Computed values

Formula, Symmetry, System, Method, Remark, "Mo 3d ΔBE (initial state, defective minus perfect crystal, 3-atom average at 2.0 Å from the defect center) [eV]", "S 2p XPS binding energy shift from the pristine host (initial-state approximation, one atom 2.5 Å away from the defect center) [eV]", "S 2p ΔBE (initial state, defective minus perfect crystal, 6-atom average at 3.2 Å from the defect center) [eV]", "Mo 3d ΔBE (initial state, defective minus perfect crystal, 3-atom average at 3.8 Å from the defect center) [eV]", "S 2p ΔBE (initial state, defective minus perfect crystal, 6-atom average at 4.0 Å from the defect center) [eV]"
2H-MoS2, P63/mmc, "C on S's site, 2H polytype, at the measured lattice, charge 0", DFT-r2SCAN, "such values missed their lab check, which had only other elements", -0.18, 0.07, -0.03, -0.05, -0.06